{"formula": "TaVB", "sg": "No. 136", "xc": "r2SCAN meta-GGA", "net magnetization [Bohr magnetons per atom]": 0.00}
{"formula": "hexagonal GST-147", "sg": "No. 164", "xc": "r2SCAN+D4", "net magnetization [Bohr magnetons per atom]": 0.00}